Computed values

Within PBEsol on r²SCAN geometries, an extra Ba atom in organosilicate glass (SiCOH) with two methyl groups to three Si (charge +2, mean over cells) (remark: not checked against measurements; the glass is a bond-switching model; a saddle is unconfirmed) is found to have an Em for migration 10 Å away from the lowest-energy site of 1.71 eV. the gas-phase reaction Ti(OtBu)4 + NH3 → Ti(NH2)(OtBu)3 + tBuOH was studied in ωB97M(2)//PBE0-D3(BJ) (remark: not checked against measurements), where its reaction enthalpy at 298 K equals 79.2 kJ mol⁻¹. Within transition-state theory on ωB97M-V//r²SCAN+rVV10, the reaction O-H* + HfCpCl3 → O-Hf(C5H5)Cl2* + HCl (HfCpCl3 = trichloro(cyclopentadienyl)hafnium) at a full inhibitor layer of bis(dimethylamino)dimethylsilane (bound by SiMe2(NMe2)2 + H* → SiC4H12N* + C2H7N; 2.1 per nm²) on amorphous SiO2 with 4.1 OH per nm² (1.45 nm² cell, gas at 10 Pa) (remark: not checked against measurements; one patch of a glass that a learned potential made; the slab has a lower form; with estimated vibrations) is found to have a log10(net TOF / s⁻¹) at 150 °C, without competing reactions of -4.1, a log10(net TOF / s⁻¹) at 250 °C, without competing reactions of -3.9 and a log10(net TOF / s⁻¹) at 350 °C, without competing reactions of -3.7. the second intermediate in the aqueous cleavage of the Si-N bond of Si(NH2)F2-NHSiH3 (a cluster model of silicon nitride) by acid hydrolysis with H3O⁺ (3 further explicit waters, etchant at 1 mol/L, associative path; at this point: adduct) was studied in B3LYP-D4/C-PCM, where its Si–N(leaving group) distance equals 1.733 angstrom, its length of the new Si-O bond equals 1.673 angstrom and its angle of the new bond relative to the bond to the leaving group equals 124 degrees. Within HSE06, wurtzite-type AlN with zinc substituted on 12.5% and molybdenum on 4.17% of the cation sites (0 GPa, Al40Zn6Mo2N48 quasirandom supercell, single configuration) is found to have a static dielectric constant perpendicular to c at fixed strain of 9.08 and a static k value along c at fixed strain of 11.48. Within ωB97M-V/SMD//B3LYP-D4, the reaction in which Cl2 in water oxidizes the gallium–phosphorus bond of the GaP model cluster Ga(OH)2(H2O)-PH2 (stepwise oxidation mechanism, 3 additional explicit waters, etchant concentration 1 mol/L) (remark: this method missed its lab check; rough, as its top isn't a saddle; the metal has fewer neighbors than in many solids, so may react far more easily than its film; the metal may hold too few waters; ωB97M-V's barriers on metals are below measured ones) is found to have an overall free-energy barrier ΔG‡ (25 °C, largest climb from the reactants or any earlier minimum) of 6.4 kJ mol⁻¹ and a log10 k (Eyring, per bond, k in s⁻¹, 25 °C, 1 M etchant) of 11.7. Within r²SCAN+rVV10, the reaction N-H* + HfCp(OMe)3 → N-Hf(C5H5)(OMe)2* + MeOH (HfCp(OMe)3 = (cyclopentadienyl)trimethoxohafnium) at a full inhibitor layer of acetic acid (bound by AcOH + NH2* → C2H3O2* + NH3; 4.3 per nm²) on amorphous Si3N4 surface with 4.3 NH2 nm⁻² and 4.3 NH nm⁻² (cell footprint 1.16 nm²) (remark: not checked against measurements; its edge-sharing tetrahedra may be unusually reactive; one patch of a glass that a learned potential made; the slab has a lower form) is found to have a ΔETS (vs. separated reactants) of 0.51 eV, a barrier height measured from the adsorbed state of 1.34 eV, an increase in TS energy caused by the inhibitor, relative to the uninhibited surface, each at its best site of 1.13 eV, a reaction energy before product desorption, relative to the separated reactants of 0.43 eV and a reaction energy including product desorption, relative to the separated reactants of 0.62 eV. Within harmonic transition-state theory on rev-vdW-DF2, the reaction CCHCC* → CHC* + C2* on Al/Co-terminated CoAl(110) (remark: this method missed its lab check on barriers) is found to have a log₁₀ of the forward rate constant kf (s⁻¹) at 200 °C of 0.2, a log₁₀ of the forward rate constant kf (s⁻¹) at 300 °C of 2.3 and a log₁₀ of the forward rate constant kf (s⁻¹) at 400 °C of 3.8.